## hydroxylated monoclinic HfO2(-111), with 2.3 terminal OH and 2.3 bridging OH per nm², surface Hf atom (bonded to 6 O, and to O of the adsorbate; 1.6 Å below the adsorbate-free surface's top heavy atom) beside the adsorbed product of the step O-Sn(NMe2)3* + H2O → O-Sn(NMe2)2(OH)* + HNMe2 (earlier: Sn(NMe2)4 binds at O-H and loses NMe2 as HNMe2), coverage 0.76 per nm²
PBEsol ΔSCF on r2SCAN+rVV10 geometries results
remark: its lab check passed, but had no case like this; its calibration, in a metal, may not carry over; the product may have lower forms; less sure for a transition metal in a compound
Hf 4f7/2 binding energy (referenced to the vacuum level of the adsorbate-free surface, calibrated to one measured line): 21.14 eV

## amorphous InGaZnO4 with 6.9 OH per nm², Hf atom (in C4H13HfN2O; bonded to O and 2 N, and to 2 O of the surface) of the adsorbed product of the step O-Hf(NMe2)3* + H2O → O-Hf(NMe2)2(OH)* + HNMe2 (earlier: Hf(NMe2)4 binds at O-H and loses NMe2 as HNMe2), coverage 0.86 per nm²
PBEsol ΔSCF on r2SCAN+rVV10 geometries results
remark: its lab check passed, but had no case like this; one small patch, and a learned potential made the glass; the surface is metastable, as it has a lower form; its calibration, in a metal, may not carry over; the product may have lower forms; less sure for a transition metal in a compound
Hf 4f7/2 binding energy (referenced to the vacuum level of the adsorbate-free surface, calibrated to one measured line): 20.32 eV

## Mo(110) surface with a 1/2 ML (2×1) oxygen overlayer in threefold sites, Hf atom (in C13H17HfO; bonded to O and 10 C, and to O of the surface) of reacted Hf(MeCp)2Me(OMe) (split into C13H17HfO (on Mo and O) and CH3 (on Mo)), θ = 0.55 nm⁻²
PBEsol ΔSCF on r2SCAN+rVV10 geometries results
remark: its lab check passed, but had no case like this; its calibration, in a metal, may not carry over; other products may be lower; less sure for a transition metal in a compound
Hf 4f7/2 core-level binding energy relative to EF (calibrated against one experimental peak): 15.92 eV

## a-SiO₂ terminated by OSi(CH3)3 (2.1 nm⁻²) and OH (2.1 nm⁻²), Hf atom (bonded to 4 Br, and to 2 O of the surface) of intact adsorbed HfBr4, θ = 0.69 nm⁻²
PBEsol ΔSCF on r2SCAN+rVV10 geometries results
remark: its lab check passed, but had no case like this; one small patch, and a learned potential made the glass; the surface is metastable, as it has a lower form; its calibration, in a metal, may not carry over; less sure for a transition metal in a compound
Hf 4f7/2 binding energy (referenced to the vacuum level of the adsorbate-free surface, calibrated to one measured line): 21.53 eV

## pristine (110) facet of rutile-type SnO₂, Hf atom (in C9H17HfN2; bonded to 2 N and 5 C, and to O of the surface) of reacted HfCp(NMe2)3 (split into C9H17HfN2 (on O) and C2H6N (on Sn)), θ = 0.78 nm⁻²
r2SCAN ΔSCF on r2SCAN+rVV10 geometries results
remark: its lab check passed, but had no case like this; its calibration, in a metal, may not carry over; other products may be lower; less sure for a transition metal in a compound
Hf 4f7/2 binding energy (referenced to the vacuum level of the adsorbate-free surface, calibrated to one measured line): 22.15 eV